DFT results

At the HSE06+D3(BJ) level, SiS2 (P42/nmc) (same cell size and shape as GeS2) shows a calculated minimum vertical band gap of 2.828 eV. At the GW (G₀W₀@HSE06) level, SrTi3O7 (P21/m) (-1% uniaxial strain along [100]) shows a calculated minimum vertical band gap of 5.048 eV. According to LAK, sodium lithium molybdenum oxide (NaLiMoO4) (I-4) has a calculated minimum vertical band gap of 5.228 eV. At the DFT-r2SCAN level, Si3GeSn2 (P3m1) (-2% biaxial strain in the (0001) plane) shows an ε_⊥ (normal to the (0001) plane) of 0.756 %. According to rVV10, C16H11ClO (P1) (uniaxially strained by +1.5% along [010]) has a directionally averaged hole effective mass (harmonic mean) of 2.716 m0, an E_strain of 0.045 meV atom⁻¹ and a tension-positive uniaxial stress of 0.106 GPa. According to PET-OMat-S (machine-learned potential), TiMoGe (Pnma) has a cell volume per atom of 16.0 Å³/atom. According to DFT-r2SCAN, YbPt intermetallic (Pm-3m) (biaxially strained by +2.4% in the (111) plane) (remark: doubtful) has an a of 3.472 angstrom, a crystal density of 14.62 g/cc, a ⟨d_NN⟩ of 2.918 angstrom, a min. Pt–1NN distance of 2.918 angstrom, a largest Pt–ligand distance in the first coordination shell of 3.036 angstrom and an ε_⊥ (normal to the (111) plane) of -2.037 %. According to DFT-PBEsol, RuCo4Cu3 intermetallic (Pmmm) has a formation enthalpy of 0.23 eV per atom. At the DFT-HSE06 level, ordered Sc0.25Al0.75N (R3m) (ε_biax = -2.25% in the (11-20) plane, all other strains zero) shows a calculated E_gap of 4.23 eV. According to rVV10, UFe4Al intermetallic (F-43m) (remark: doubtful) has a cell volume per atom of 14.0 Å³/atom. According to r²SCAN+SOC, vanadium tin platinum sulfide (VSn2PtS8) (P-3m1) has a largest on-site spin moment of 1.353 Bohr magnetons and a maximum absolute site-resolved orbital moment m_orb of 0.019 Bohr magnetons. According to WC, H4FeO2Br2 (C2/m) (↑↑↓↓ spin order) has a magnetic moment of 0.00 μB/atom. According to SevenNet-l3i5 (machine-learned potential), Cd2SnO4 (Pbam) has a modulus of rigidity (Hill average) of 42.75 GPa, a Young's modulus (Voigt–Reuss–Hill average) of 116.0 GPa, a ν_VRH of 0.356, a longitudinal sound speed in the polycrystalline material of 5.134 km s⁻¹, a transverse wave speed c_T in a polycrystalline solid of 2.426 km s⁻¹ and an elastic Debye temperature θ_D of 343.0 K. At the DFT-HSE06 level, Hf2GeSiO8 (P2/m) (same cell size and shape as Hf2SnSiO8) shows a calculated E_gap of 3.15 eV. At the revTPSS level, indium iron cobalt nitride (In2FeCo9N3) (P-3m1) shows a magnetic moment of 0.92 μB/atom. According to DFT-r2SCAN, titanium vanadium chromium nitride (TiVCr2N4) (Pmm2) (at 3 GPa) (remark: doubtful) has a magnetic moment of 0.39 μB/atom.